| Formula | Symmetry | Case | observed | Functional | Remark | Result |
|---|---|---|---|---|---|---|
| corundum (aluminum(III) oxide) | - | O_i–H_i center, charge -1, C1 symmetry, local vibrational mode: the highest of 5, mainly a stretch of O-H | - | DFT-r2SCAN | - | share of the mode's kinetic energy (on the defect's H) 0.94; share of the mode's kinetic energy (on an O 0.99 Å from the defect's H) 0.05; angle of the motion from the c axis (for the defect's H) 40 degrees |
| SiC | F-43m | B on C's site at the extrinsic stacking fault on (111), charge -1 | - | DFT-r2SCAN | not checked against measurements | segregation energy (on the site nearest the fault plane, negative if bound, from the side of the polar fault on which the guest's energy is lower) 0.084 eV; segregation energy (on the lowest site near the fault, negative if bound, from the side of the polar fault on which the guest's energy is lower) -0.036 eV |
| Ti5Si3 | P63/mcm | (10-11) surface, outer planes as cut: TiSi/Ti/Si/Ti2 at depths of 0.0/0.3/0.4/1.0 Å | Ti5Si3 (P63/mcm): work function 3.71 eV | RPBE//rev-vdW-DF2 | not checked against measurements | work function 3.82 eV |
| monoclinic hafnium(IV) oxide | - | Rh_Hf defect, net spin 1 μB at charge 0 and 0 μB at charge -1 | - | HISS | such values missed their lab check | emission width at 0 K (electron capture at charge 0) 0.55 eV |
| electron-impact fragmentation of In(NH2)3 gas into the positive ion In(NH2)2⁺ and the negative ion NH2⁻ | - | - | - | B2GP-PLYP-D3(BJ)//ωB97X-D3(BJ) | not checked against measurements | thermochemical threshold energy at 0 K 9.01 eV |
| a-Si3N4 with an areal density of 4.3 per nm² for NH2 and 4.3 per nm² for NH | - | reaction RuO4 → RuO4* (in which the surface's Si-N bond parts), 1.16 nm² cell, gas at 10 Pa | - | transition-state theory on optB88-vdW//r2SCAN+rVV10 | r2SCAN+rVV10 missed its lab check on sticking probabilities; an electron probably moves on adsorption; an unconfirmed saddle; its edge-sharing tetrahedra may be unusually reactive; its electronic state is in doubt; one patch of a glass that a learned potential made; the slab has a lower form; with estimated vibrations | Arrhenius activation energy of the reaction from the adsorbed state (250 °C) 1.10 eV; log10 of the rate constant of the reaction from the adsorbed state in s⁻¹ (250 °C) 3.1 |
| aqueous [TiO2Cl(OH)]²⁻ | - | tetrahedral, singlet | - | ωB97M-V/SMD//B3LYP-D4 with 12 explicit outer waters | - | total intrinsic atomic orbital charge on the outer waters -0.56 e |
| H-terminated Si(111) (one H per surface Si atom) | - | etch step (*Si)SiBr3 + HCl(g) → *SiH + SiBr3Cl(g) (HCl breaking the last Si-Si back bond), 1.15 nm² cell | - | HSE06-D3(BJ)//r2SCAN+rVV10 with a ωB97M-V cluster correction | r2SCAN+rVV10 missed its lab check on barriers | activation barrier (from the adsorbed state) 2.48 eV; transition-state energy (relative to the separated reactants) 2.27 eV; reverse barrier (from the adsorbed products) 2.85 eV; overall barrier (largest rise from any state to a later one, desorption included) 2.48 eV |
| gas-phase reaction TiCp2Me2 + H2O → TiCpMe2(OH) + CpH | - | - | - | ωB97M(2)//PBE0-D3(BJ) | not checked against measurements; the barrier from the reactants' complex may be much higher | activation enthalpy at 298 K (one step, from separated reactants) 115.9 kJ/mol |
| cleavage of hydrogen from surface-bound CH3CHO, with CH3CO and H both staying adsorbed, on RuAl(100) terminated by aluminum | - | - | - | r2SCAN+rVV10//rev-vdW-DF2 | the same calculation in rev-vdW-DF2 missed its lab check | activation barrier from the adsorbed reactant 0.72 eV; energy of the transition state relative to the gas-phase reactant -0.87 eV |
| the gas-phase reaction GaCl2(NH2) → GaCl2 + NH2 | - | - | - | PBE0-D3(BJ) | - | Ga-N distance to the leaving ligand in the reactant 1.783 Å; total Wiberg-Mayer bond order to the leaving ligand 1.02; relaxed force constant of the bond that breaks 329 N/m; Bader charge on the leaving ligand in the reactant -0.49 e; electronic dissociation energy to unrelaxed fragments 371 kJ/mol |
| sellaite (magnesium difluoride) | - | Sn_Mg defect | - | DD-RSH-CAM | - | distance from the Sn atom to its nearest neighbour, F (charge -2) 2.30 Å; displacement of the Sn atom from the lattice site (charge -2) 0.04 Å |